Calculated properties

Q: What does r2SCAN give for an In atom (neighbours O at 2.06, 2.08, 2.18, 2.18 and 2.23 Å; nearest metal Ga at 3.12 Å; 1.93 Å from the defect) at an O vacancy (charge +2; the missing O was bonded to 1 In and 2 Ga; nearest metals In at 1.9 Å, Ga at 2.0 Å, Ga at 2.6 Å, Ga at 2.7 Å and In at 3.3 Å) in amorphous InGaO_x (In/Ga = 1/5) (remark: not checked against measurements; a learned potential made the glass; includes a lasting rearrangement of the glass; without the cell's charged background, about 0.2 eV higher per unit of positive charge; with the core hole its sign may differ)?
A: The initial-state In 1s core-level binding energy shift relative to the In average in the defect-free film is 0.28 eV and the defect-induced initial-state shift in the In 1s binding energy of the same atom is 0.66 eV.